Calculated properties

Ti4BN2 (Cmcm) by anisotropic Eliashberg theory in r²SCAN => superconducting temperature by anisotropic Eliashberg theory in r2SCAN 0.0 K
antiperovskite Ca3BiN by strained cells' stresses (r²SCAN) => longitudinal modulus, as AMSET was given it 128 GPa
AgCd4P11 (No. 216), (111) slab by DFT (r2SCAN) (remark: may be polar) => surface energy 0.27 J/m²
Sc3Hf2TaB12 (No. 191), (0001) slab by DFT (r2SCAN) => work function 3.25 eV
Ba2RuH6 (No. 225) by DFT (r2SCAN) => bulk modulus 45 GPa
OsS2 (No. 58) by DFT (r2SCAN) => shear modulus 132 GPa, Young's modulus 319 GPa
AcZrNbO6 (No. 163) by DFT (r2SCAN) => formation energy -3.48 eV per atom
MgCd2ZnO4 (Imma) by AMSET without the carriers' screening of phonons (r²SCAN's bands fitted to HSE06's, with spin-orbit coupling) => share of polar phonons in the pure crystal's scattering of electrons at 600 K 99 %, ratio of the best axis's peak power factor with electrons at 600 K by AMSET to the worst axis's at that doping 1.0, peak power factor with electrons at 600 K by AMSET along the best axis 2.2 μW/(cm K²), conductivity with 10¹⁹ electrons per cm³ at 600 K by AMSET 61 S/cm, mobility with 10¹⁹ electrons per cm³ at 600 K by AMSET 38 cm²/(V s)